DFT results

According to HSE, an iron interstitial in α-alumina (charge -1, spin 1/2, about C1 symmetry, nucleus: Al with 6 O at 1.84 to 1.98 Å and 1 Fe at 2.26 Å, 2.26 Å from the atom with the most spin) (remark: this charge is never the stable one; the isotropic part lacks core polarization) has a principal ²⁷Al hyperfine value (smallest in size) of -17.3 MHz, a principal ²⁷Al hyperfine value (middle in size) of -22.3 MHz and a principal ²⁷Al hyperfine value (largest in size) of -23.4 MHz.
At the HSE level, As on Al's site in wurtzite AlN in P63mc (charge -3, spin 1/2, about C1 symmetry, nucleus: Al with 4 N at 1.81 to 1.90 Å, 3.22 Å from the atom with the most spin) (remark: this charge is never the stable one; the isotropic part lacks core polarization) shows a principal ²⁷Al hyperfine value (smallest in size) of 28.5 MHz, a principal ²⁷Al hyperfine value (middle in size) of 28.8 MHz and a principal ²⁷Al hyperfine value (largest in size) of 34.1 MHz.